DFT results

crystal, symmetry, functional, result
CoFBr, P2₁/m, r2SCAN+rVV10, net magnetic moment μ 1.00 μB per atom
In₂AgSc, Fm3̄m, LDA, bulk modulus B0 84 GPa